Computed values

Formula & Space group & Method & Remark & Magnetic moment per atom [μ_B/atom] \\
\hline
natisite-type Li2VSiO5 & - & GGA-PBEsol & - & 0.0 \\
CaCo4O8 & C2/m & r2SCAN+U & the magnetic order is undecided & 0.0 \\
YMg2Ag3 & P-3m1 & r²SCAN & - & 0.0 \\
CaAl2O4 & Fd-3m & r²SCAN & - & 0.0 \\